DFT results

compound, system, functional, W effective coordination number, mean bond length of tungsten atoms [Å], O effective coordination number, mean bond length of oxygen atoms [Å]
"Hf0.5Zr0.5O2:(Sr,W) in the polar Pca2₁ phase, on 3.12% and 3.12% of cation sites respectively", "stress-free, one quasi-random Hf15Zr15SrWO64 cell", r²SCAN+rVV10, 6.2, 1.969, 3.3, 2.129
antipolar orthorhombic Pbca Hf0.5Zr0.5O2 with cation fractions of 12.5% lanthanum and 6.25% tungsten, "stress-free, one quasi-random Hf13Zr13La4W2O64 cell", r²SCAN+rVV10, 5.8, 1.944, 3.2, 2.132